Calculated properties

Crystal	Symmetry	Case	Theory	Remark	Result
Ti3C2Si	P63/mmc	Nb substituting for Ti (3-fold site), 1 in 24	HSE06	doubtful: it includes the strain energy of another functional's geometry	substitution energy 0.40 eV
Hf₂IrPd	Cmcm, orthorhombic	-	PBEsol	without LO-TO splitting	top optical phonon 181 cm-1
beta-lead monoxide	Pbcm, orthorhombic	Re(Pb), sublattice concentration 1/16	rVV10	-	lattice constant a 5.887 Å; lattice constant b 5.776 Å; lattice constant c 4.698 Å; mean distance from the doped site to its 4 nearest neighbours 1.970 Å; change in volume per atom -0.047 %
BaMnS₂O₈	R-3, rhombohedral	neutral Cuᵢ, 36 atoms/cell	r²SCAN+rVV10	-	net spin moment of the cell 14 μB; largest spin moment on one atom 4.419 μB
Fe2Pt4Ni3	C2/m	(110) surface, 10.2 Å film	HSE06	-	calculated band gap 0.00 eV
HfTaSe₂Te₂	Cm, monoclinic	2D sheet, N = 3 layers	r²SCAN	doubtful	work function 4.51 eV
BaSn₃O₄	P-62c, hexagonal	Bi(Sn), sublattice concentration 1/12	RS-DDH	doubtful: a hybrid seldom loses a moment, so this one has probably kept a false state from its start	calculated widest gap near the Fermi level 1.395 eV; calculated gap between filled and empty levels 0.000 eV; net spin moment of the cell 0.000 μB; largest spin moment on one atom 0.000 μB
GaAl5P6	P-4m2	neutral P vacancy (site 2 of 3), 48-atom cell	TPSS	doubtful	net spin moment of the cell 1 μB
LiZnBO₃	P-1, triclinic	neutral Li(Zn) (3-fold site), 48 atoms/cell	HSE06	doubtful: the run may have ended in a false, metastable or unconverged electronic or spin state	calculated widest gap near the Fermi level 5.553 eV; calculated gap between filled and empty levels 0.000 eV
silicon monotelluride	Cmc2₁, orthorhombic	2D sheet, N = 2 layers	optPBE-vdW	-	electron affinity 4.32 eV
GeSbTe₃	P2₁/m, monoclinic	2D sheet, 1 ML	HSE06	doubtful: it includes the strain energy of another functional's geometry	energy of formation -0.04 eV/atom
HfW2TiSi4	Pm	Al substituting for Si (site 1 of 4), 1 in 16	r²SCAN	-	density of states within about 0.4 eV of the Fermi level 0.466 states/eV per atom